Simulation summary

formula	space group	theory	mean distance from Al to its 14 nearest neighbours [Å]
Ti5AlMo3Ni3	Cmm2	r²SCAN	2.824